Simulation summary

C on Si's site next to interstitial Cu in alpha-quartz SiO2 [P3221] (charge 0, C1 symmetry, local vibrational mode: the highest of 3, mainly a stretch of O-C) was studied in PBEsol at r2SCAN's lattice (remark: its lab check passed, but had no case like this), where its vibrational frequency in the harmonic approximation equals 1411 cm^-1.